Simulation summary

| Crystal | System | Functional | Remark | Result |
|---|---|---|---|---|
| w-Ga0.667Y0.333N with a 180° domain wall on (10-10) | the zigzag inversion boundary IDB*, one random arrangement of 216 sites | r²SCAN+rVV10 | not checked against measurements | wall energy 173 mJ/m²; mean barrier for the wall to move one step, held flat 318 mJ/m² |
| w-Zn0.583Mg0.417O with a 180° domain wall on (11-20) | the armchair inversion boundary, one random arrangement of 240 sites | PBEsol on r²SCAN+rVV10 geometries | not checked against measurements | wall energy 175 mJ/m²; mean barrier for the wall to move one step, held flat 123 mJ/m² |
| w-Al0.750Sc0.250N with a 180° domain wall on (11-20) | the armchair inversion boundary, one random arrangement of 240 sites | r²SCAN on r²SCAN+rVV10 geometries | not checked against measurements | wall energy 240 mJ/m²; mean barrier for the wall to move one step, held flat 198 mJ/m² |
| 180° polarization domain wall on the (010) plane of orthorhombic Zr0.929Ce0.071O2 (space group No. 29, Pca2_1) | with the tetragonal pattern reversed and the polar layers in register, which is locally Pbca, one random arrangement of 168 sites | r²SCAN+rVV10 | not checked against measurements | wall energy -25 mJ/m²; mean barrier for the wall to move one step, held flat (with oxygen crossing the cation plane) 215 mJ/m² |
| 180° polarization domain wall on the (110) plane of orthorhombic Hf0.5Zr0.5O2 (space group No. 29, Pca2_1) | with the tetragonal pattern reversed and the polar layers in register, cations ordered in planes that alternate along a | r²SCAN+rVV10 | not checked against measurements | wall energy 146.1 mJ/m²; barrier for the whole wall to move one step (with oxygen crossing the cation plane) 63.9 mJ/m²; change in polarization across the wall (with oxygen crossing the cation plane) 134.2 μC/cm²; expansion across the wall -7 pm |
| w-Al0.833Mg0.083Si0.083N with a 180° domain wall on (10-10) | the zigzag inversion boundary IDB*, one random arrangement of 216 sites | r²SCAN on r²SCAN+rVV10 geometries | not checked against measurements | wall energy 253 mJ/m²; mean barrier for the wall to move one step, held flat 534 mJ/m² |
| 180° polarization domain wall on the (010) plane of orthorhombic Hf0.958Si0.042O2 (space group No. 29, Pca2_1) | with the tetragonal pattern kept and the polar layers in register, one random arrangement of 216 sites | PBEsol on r²SCAN+rVV10 geometries | not checked against measurements; the walls aren't all flat | wall energy 158 mJ/m²; mean barrier for the wall to move one step, held flat (with oxygen staying in its cation tetrahedron) 104 mJ/m² |
| w-ZnO with a 180° domain wall on (10-10) | the zigzag inversion boundary IDB*, at +3% biaxial strain across the polar axis | DFT-PBEsol | not checked against measurements | wall energy 129.4 mJ/m²; barrier for the whole wall to move one step 145.2 mJ/m²; change in polarization across the wall 145.6 μC/cm² |
| the 180° domain wall on (31-40) in wurtzite AlP | an IDB* with a kink every 3½ cells, whose step moves those kinks | LDA on r²SCAN+rVV10 geometries | not checked against measurements | wall energy 233.4 mJ/m²; barrier for the whole wall to move one step 114.3 mJ/m² |
| the 180° domain wall on (10-10) in wurtzite Al0.741Mg0.130Zr0.130N | the zigzag inversion boundary IDB*, one random arrangement of 216 sites | PBEsol on r²SCAN+rVV10 geometries | not checked against measurements | wall energy 160 mJ/m²; mean barrier for the wall to move one step, held flat 307 mJ/m² |
| w-MgS with a 180° domain wall on (10-10) | the zigzag inversion boundary IDB*, at +3% biaxial strain across the polar axis | HSE06 on r²SCAN+rVV10 geometries | not checked against measurements | wall energy 58.1 mJ/m²; barrier for the whole wall to move one step 120.3 mJ/m² |
| w-CuBr with a 180° domain wall on (10-10) | the zigzag inversion boundary IDB*, at +3% biaxial strain across the polar axis | LDA on r²SCAN+rVV10 geometries | not checked against measurements | wall energy 25.9 mJ/m²; barrier for the whole wall to move one step 75.6 mJ/m² |